DFT results

We ran r²SCAN on monoclinic Rh2Co3Fe3 [Cm, monoclinic] and found that its mass per unit volume is 9.28 g/cm^3, its cohesive energy is 4.98 eV per atom and its electronic density of states at the Fermi level N(E_F) is 0.73 per eV per atom.
When Na7CaTi8Te16 [P-3m1] is calculated with r²SCAN, the formation enthalpy is -1.02 eV per atom.
We ran PET-OMat, harmonic, on a structure that the potential relaxed and DFT didn't on Zn2CoF6 [P42/mnm] and found that its lowest zone-center optical phonon frequency (MLIP, imaginary shown as negative) is 49 cm-1, its MLIP highest zone-center phonon frequency without the non-analytical correction is 484 cm-1, its phonon ω_min over cell-doubling q (ML potential, < 0 if imaginary) is 47 cm-1, its wavenumber of the largest imaginary mode from a machine-learned force field (written as negative, 0 if absent) is 0 cm-1, its phonon ω_max (MLIP) is 501 cm-1 and its mean phonon frequency ⟨ω⟩ (MLIP) is 245 cm-1.
We ran r2SCAN+rVV10 on the (-111) surface of Cs10CrO5(N3)5F [P1] (no spin) (remark: perhaps lowered by a distortion) and found that its surface energy per unit area is 0.25 J/m².
When CoPd2ZrO6 [Cmmm] is calculated with r2SCAN+U, the theoretical minimum direct band gap is 0.21 eV.
When tetragonal Pd6VTe2 [I4mm, tetragonal] (double counting: fixed, bands: pbesol, kelvin: 600) is calculated with PBEsol+DMFT at 600 K with a fixed double counting, paramagnetic, the DMFT bandgap E_g in the PM phase is 0.0 eV, the m*/m_DFT from DMFT is 2.40, the DMFT electronic specific heat coefficient per formula unit is 49.6 mJ/(mol K²), the largest long-lived local moment along one axis in paramagnetic DMFT is 1.80 μ_B and the largest unscreened (instantaneous) local moment along one axis within DMFT is 2.46 μ_B.
When triclinic NbCu5O4 [P-1, triclinic] is calculated with r²SCAN, the volume is 12.8 A^3/atom.
When LaNiInRuO6 [P-1] is calculated with r2SCAN+U, the mass per unit volume is 7.16 g/cm^3 and the energy relative to the most stable decomposition products is 47 meV/atom.